a-InGaO (In:Ga = 3:1), O atom (bonded to 3 In and 1 Ga; 2.71 Å from the defect) at interstitial H (charge +1; as a hydroxyl; nearest metals In at 2.5 Å, In at 2.7 Å, In at 2.7 Å, Ga at 2.8 Å and Ga at 2.9 Å) / DFT-r2SCAN (remark: such values missed their lab check; a learned potential made the glass; includes a lasting rearrangement of the glass) / quadrupole coupling C_Q of ¹⁷O: -2.45 MHz / field-gradient asymmetry η: 0.80
a 6-atom Au cluster on Mo(110), lowest form found, unreacted with the surface / r²SCAN+rVV10 (remark: this method missed its lab check; a larger cell may hold a lower, longer shape) / energy to split into adsorbed clusters of 4 and 2 atoms: 0.28 eV
Ge (Fd-3m) doped with 1.56 at.% substitutional Tl (6.8×10²⁰ cm⁻³), neutral dopants in a periodic supercell, undoped r2SCAN lattice parameters, without SOC, CBM taken at L / HSE06 on r²SCAN geometries (remark: not checked against measurements) / Fermi level below the valence band edge (undoped host with as many holes in jellium): 0.326 eV
amorphous InGaZnO4 (cooled at 270 K/ps), Ga atom (bonded to 4 O; 3.25 Å from the defect) at an O vacancy (charge +2; the missing O was bonded to 2 In and 1 Zn; nearest metals Zn at 2.0 Å, In at 2.0 Å, In at 2.6 Å, Ga at 3.1 Å and Ga at 3.2 Å) / DFT-r2SCAN (remark: not checked against measurements; a learned potential made the glass; without the cell's charged background, about 0.2 eV higher per unit of positive charge; with the core hole its sign may differ) / initial-state Ga 1s binding-energy shift (relative to its element's mean in the defect-free film): 0.04 eV / initial-state Ga 1s binding-energy shift (relative to the same atom without the defect): 0.04 eV
an isolated pair of neutral Cl and Tl atoms, lowest electronic state found, spin-unrestricted / scalar-relativistic r²SCAN / net number of unpaired spins (0.7 Å apart): 0.00 / net number of unpaired spins (0.8 Å apart): 0.00 / net number of unpaired spins (0.9 Å apart): 0.00 / net number of unpaired spins (1 Å apart): 0.00 / net number of unpaired spins (1.1 Å apart): 0.00 / net number of unpaired spins (1.2 Å apart): 0.00
(101) surface of α-cristobalite SiO2 with a single-silanol density of 4.9 nm⁻², intact adsorbed BF3, 0.61 nm⁻² coverage / r²SCAN on r²SCAN+rVV10 geometries / shift of the vacuum level by the adsorbate (relative to the adsorbate-free surface): 0.42 eV
GaP, interstitial Si / DFT-HSE06 (remark: a lower state may be missing; the guest may have taken a host atom's site; a further charge may be stable; this method missed its lab check) / lowest stable charge: -2 e
Ru(0001) with a quarter monolayer of atomic oxygen adsorbed at hcp hollows in a (2×2) arrangement, P atom (in PH2; bonded to 2 H, and to 3 Ru of the surface) of reacted PH3 (split into PH2 (on Ru) and H (on Ru)), 0.99 nm⁻² coverage / PBEsol ΔSCF on r²SCAN+rVV10 geometries (remark: its lab check passed, but had no case like this; other products may be lower) / core-level P 2p3/2 binding energy (from the Fermi level, calibrated to one measured line): 129.57 eV
gas-phase formation of Al(CH3)2Cl and SiH3Cl from AlH(CH3)2 and SiH2Cl2 via ligand exchange / ωB97X-D3(BJ) / reaction entropy at 298 K and 1 bar: -4.0 J/(mol K) / zero-point contribution to the reaction enthalpy: 3.2 kJ/mol
(2×2)-O_fcc/Ir(111) at θ_O = 0.25, N atom (bonded to O, and to Ir of the surface) of intact adsorbed NO, 0.98 nm⁻² coverage / RPBE ΔSCF on r²SCAN+rVV10 geometries (remark: not checked against measurements) / core-level N 1s binding-energy shift (relative to N bonded to 3 H in gaseous NH3, after adding the adsorbate-free surface's work function): 0.58 eV
Si-O scission by HF with H3PO4 (aqueous, SiO2 modeled as the cluster Si(OH)2F-OSiH3), reactants plus 3 explicit H2O, preformed etchant complex conc. 1 M, associative mechanism / PBE0-D3(BJ)/SMD//B3LYP-D4 (remark: this method missed its lab check) / Gibbs energy barrier at 25 °C (largest rise from the reactants or any minimum reached first): 45.4 kJ/mol / log10 of the Eyring rate per bond in s⁻¹ (25 °C, 1 mol/L of preassociated etchant): 4.8
TaIr [#51], r2SCAN-optimized geometry with lattice parameters b < c < a / r²SCAN + SOC + Boltzmann transport with a constant mean free path (remark: the same calculation in r2SCAN missed its lab check) / apparent carrier density from the size of the mean Hall coefficient at 295 K: 101 ×10²² cm⁻³ / Hall mobility at 295 K per nm of mean free path: 0.0651 cm²/(V s)
Si, In-vacancy complex, charge -2, spin 1/2, about C2h symmetry, nucleus: Si with 3 Si at 2.34 to 2.39 Å and 1 In at 2.83 Å, with the most spin, mean of 4 alike / DFT-HSE06 (remark: the isotropic part lacks core polarization) / principal ²⁹Si hyperfine value (smallest in size): -153 MHz / principal ²⁹Si hyperfine value (middle in size): -154 MHz / principal ²⁹Si hyperfine value (largest in size): -206 MHz
wurtzite ZnO [P63mc], Ti on Zn's site / DFT-r2SCAN / distance from the Ti atom to its nearest neighbour, O (charge +2): 1.84 Å / displacement of the Ti atom from the lattice site (charge +2): 0.02 Å
gas-phase reaction BCl2(NMe2) → BHCl2 + MeN=CH2 / CCSD(T)//PBE0-D3(BJ) (remark: not checked against measurements) / activation enthalpy at 298 K (one step): 274.7 kJ/mol
PuNi3-type YIr3, r2SCAN-relaxed structure / r²SCAN + Boltzmann transport with a constant mean free path (remark: not checked against measurements) / transverse orbital magnetoresistance Δρ/ρ (averaged over three axes, with field times mean free path at 100 T nm): 3.3 % / transverse orbital magnetoresistance Δρ/ρ (averaged over three axes, with field times mean free path at 1000 T nm): 71 % / longitudinal orbital magnetoresistance Δρ/ρ (averaged over three axes, with field times mean free path at 100 T nm): 1.6 % / longitudinal orbital magnetoresistance Δρ/ρ (averaged over three axes, with field times mean free path at 1000 T nm): 24 %
one Ni atom on free-standing monolayer 1H-MoS2 with one S vacancy in the top face, under 2% biaxial tensile strain, landing site when arriving from above, periodic 80-atom sheet / r²SCAN+rVV10 / highest filled level relative to the vacuum (on the atom's side): -5.85 eV / lowest empty level relative to the vacuum (on the atom's side): -4.78 eV
amorphous phase of In-Ga-Zn-O with 2:1:2 cation stoichiometry, H atom (of a hydroxyl; nearest O at 0.982 and 1.82 Å; its O has Zn at 2.11 Å (which has 4 O), In at 2.28 Å (5 O), In at 2.48 Å (5 O)) at interstitial H (charge +1; as a hydroxyl; nearest metals In at 2.5 Å, Zn at 2.7 Å, In at 2.8 Å, Ga at 2.9 Å and In at 3.1 Å) / DFT-r2SCAN (remark: such values missed their lab check, which had only other elements; a learned potential made the glass) / quadrupole coupling C_Q of ²H: 0.245 MHz / field-gradient asymmetry η: 0.05
antipolar orthorhombic (Pbca) ZrO2 with Ca on 3.12% of the cation sites and compensating vacancies on 1.56% of the O sites, clamped to the polar phase's (001) plane at +2% biaxial strain, in its own lowest orientation, one quasi-random Zr31CaO63 cell / DFT (LDA) (remark: not checked against measurements) / energy relative to the polar Pca21 film: -23.8 meV per formula unit
SiCl3* → SiCl2* + Cl* on the Si-terminated TaSi2(10-12) surface / r²SCAN+rVV10//rev-vdW-DF2 (remark: the same calculation in rev-vdW-DF2 missed its lab check) / activation barrier from the adsorbed reactant: 0.30 eV
additional copper atom in an amorphous SiOCN matrix containing 11% hydrogen, q = +2 e, Fermi level in mid-gap, arithmetic mean over the global-minimum sites of the cells / DFT-r2SCAN (remark: not checked against measurements; the glass is a bond-switching model) / solution energy (against bulk Cu): 4.84 eV / solution energy (against a free Cu atom): 0.94 eV
HBr adsorbed on Si-terminated hexagonal MoSi2(10-11) / optB88-vdW//rev-vdW-DF2 (remark: the same calculation in rev-vdW-DF2 missed its lab check) / adsorption energy (negative if bound): -0.33 eV
cyclo[CCHCH(O)CHCH] adsorbed on W(110) / RPBE//rev-vdW-DF2 (remark: the same calculation in rev-vdW-DF2 missed its lab check; some starts fell apart, so it may be short-lived) / formation energy (against H2O(g), CH4(g) and H2(g)): 5.86 eV
outward diffusion of O at the Al-terminated Al3Ti(110) surface, the most weakly bound atom of an adsorbed layer of 10.0 O atoms/nm² (7 per cell), with the others left on the surface, from its most stable site up to 2.15 Å deep to that on the surface / rev-vdW-DF2 (remark: not checked against measurements; the layer reconstructs the surface, and other reconstructions may be lower; metastable, as a structure with another adatom moved lies lower; rough, as the saddle is mainly a motion of other atoms) / zero-point correction to the barrier: -0.01 eV / rate prefactor (300 °C): 5e+12 s⁻¹
amorphous HfO2 (6.7 F nm⁻²), etch step *HfF4 + HF(g) → *HfF4-F + H (on 1 O) (HF splitting its H-F bond), seven-coordinate hafnium site, initial bond distances 1.96, 2.03, 2.03 Å to oxygen and 2.16, 2.18, 2.25, 2.43 Å to fluorine, 1.19 nm² cell / r²SCAN+rVV10 (remark: not checked against measurements; one patch of a glass that a learned potential made; one site of one small amorphous model; other bonds change too; the product isn't quite the equation's; the surface is metastable, as it has a lower form) / reaction energy (from the separated reactants to the product): -1.00 eV
clean Ru(0001) compared with amorphous SiO2 with an OH density of 4.1 nm⁻², initial uptake of (1,3-cyclohexadiene)(p-cymene)ruthenium after the inhibitor aniline (100 Pa; a layer with a one-molecule gap in each cell wherever it stays), 10 Pa precursor partial pressure / transition-state theory on r²SCAN+rVV10 (no better than guessing on published processes) (remark: this method missed its lab check on sticking probabilities; first steps on ideal surfaces, not a film's selectivity; one patch of a glass that a learned potential made; the limits are for a further step that takes 1 s or no time; the slab has a lower form; this approach missed its lab check on selectivity; uptake on Ru(0001) may be too high; uptake on SiO2 may be too low) / lower limit of log10 of the uptake rate on Ru(0001) over that on SiO2 (150 °C): 1.3 / lower limit of log10 of the uptake rate on Ru(0001) over that on SiO2 (250 °C): 2.3 / lower limit of log10 of the uptake rate on Ru(0001) over that on SiO2 (350 °C): 3.1 / upper limit of log10 of the uptake rate on Ru(0001) over that on SiO2 (150 °C): 7.1 / upper limit of log10 of the uptake rate on Ru(0001) over that on SiO2 (250 °C): 9.6 / upper limit of log10 of the uptake rate on Ru(0001) over that on SiO2 (350 °C): 11.3
free pair of neutral potassium and lutetium atoms, b = 0 trajectory on the lowest electronic state found, as a function of relative translational energy / scalar-relativistic r²SCAN (remark: not checked against measurements) / distance of closest approach (at 1 eV): 2.437 Å / distance of closest approach (at 3 eV): 2.107 Å / distance of closest approach (at 10 eV): 1.730 Å / distance of closest approach (at 30 eV): 1.403 Å / distance of closest approach (at 100 eV): 1.081 Å / distance of closest approach (at 300 eV): 0.831 Å
amorphous In-Ga-Zn oxide (In:Ga:Zn = 2:1:3), O atom (bonded to 2 In and 2 Zn; 3.32 Å from the defect) at interstitial H (charge +1; as a hydroxyl; nearest metals In at 2.3 Å, Zn at 2.5 Å, In at 2.6 Å, Zn at 3.0 Å and In at 3.1 Å) / DFT-r2SCAN (remark: such values missed their lab check; a learned potential made the glass) / quadrupole coupling C_Q of ¹⁷O: -1.92 MHz / field-gradient asymmetry η: 0.77
baddeleyite (ZrO2), O self-interstitial next to Ti on the Zr site, charge +2, C1 symmetry, local vibrational mode: the only one / DFT-r2SCAN (remark: its lab check passed, but had no case like this) / harmonic wavenumber: 859 cm-1 / harmonic wavenumber (¹⁸O in place of ¹⁶O at the defect's O): 835 cm-1
wurtzite GaN with Sc on 33.3% of the cation sites, stress-free, one quasi-random Ga32Sc16N48 cell, single domain / r²SCAN+rVV10 (remark: this method missed its lab check) / piezoelectric constant d33: 12.9 pm/V / piezoelectric constant d31: -5.1 pm/V / piezoelectric constant d15: -3.3 pm/V / piezoelectric constant d33,f of a clamped film (along c): 7.48 pm/V
Pt2Al3 [#164], r2SCAN-relaxed structure / r²SCAN + Boltzmann transport with a constant mean free path (remark: not checked against measurements) / transverse orbital magnetoresistance Δρ/ρ (averaged over three axes, with field times mean free path at 100 T nm): 0.52 % / transverse orbital magnetoresistance Δρ/ρ (averaged over three axes, with field times mean free path at 1000 T nm): 16 % / longitudinal orbital magnetoresistance Δρ/ρ (averaged over three axes, with field times mean free path at 100 T nm): 0.21 % / longitudinal orbital magnetoresistance Δρ/ρ (averaged over three axes, with field times mean free path at 1000 T nm): 5.4 %
acetone adsorbed on bare NiSi(010), in the setting Pnma, whose b is the shortest axis, non-dissociative adsorption, θ = 0.89 nm⁻² / r²SCAN+rVV10 (remark: the thin slab distorts; the surface is metastable, as it has a lower form) / net Bader charge on the adsorbate: -1.43 e / work function change on adsorption: -0.28 eV